formula, symmetry, case, functional, remark, result
tetragonal Ge1 Ir1 Mo1 Si1, "P4mm, #99", -, PET-OMat-S (machine-learned potential), without LO-TO splitting, highest Γ-point phonon frequency 305 cm⁻¹
CaPd2Sb, R-3m, -, DFT-HSE06, -, calculated band-gap energy 0.00 eV
hexagonal Sn1 Te1, "P63mc, #186", -, r2SCAN+rVV10, -, lowest optical-branch frequency at the BZ center (negative for an imaginary mode) 18.51 cm⁻¹
tetragonal Cu2 O2 Sr1, "I41/amd, #141", "+1.6% uniaxial strain along [110], other dimensions held", DFT-r2SCAN, -, mean distance to the closest neighbouring atom 1.960 Å; shortest O nearest-neighbour distance 1.835 Å; maximum distance from O to its first-shell neighbors 1.835 Å
HfTi2Zn, P4/mmm, -, PET-MAD-S 1.6 (machine-learned potential), -, bulk modulus B0 104 GPa
ilmenite-type ZnTiO3, R-3, +2.4% biaxial strain in the (0001) plane, HSE06+BSE, -, binding energy of the lowest Q = 0 exciton 0.431 eV; spectral position of the lowest-energy bright exciton 4.305 eV; RI at 589 nm (incl. excitons) 2.429
SnGe2, I41/amd, -, optPBE-vdW, -, mean density of states in a window of roughly ±0.2 eV centred on EF 0.104 states/eV per atom
tetragonal Ba1 Ca4 Cd1, "P4/mmm, #123", -1.5% biaxial strain in the (001) plane, DFT-r2SCAN, doubtful, energy relative to the unstrained structure 1.751 meV per atom